First-principles data

When Al_Ga[0] in Al₂GaScN₄ (space group Cmmm, #65) (32-atom cell, from the pure elements) is calculated with PBEsol, the E_f is -2.5 eV.